Simulation summary

compound & space group & case & measured & theory & calculated band gap Eg [eV] \\
\hline
Ge2Al2Te5 & P-3m1 & -1.2% biaxial strain in the (0001) plane & - & PW91 & 0.00 \\
hafnium titanate (HfTiO4) & C2/m, monoclinic & - & HfTiO4 (orthorhombic, Pbcn): optical gap 3.42 eV (film, as deposited, indirect allowed transition, XPS Hf:Ti 0.48:0.52, optical absorption) & DFT (PBE) & 2.81 \\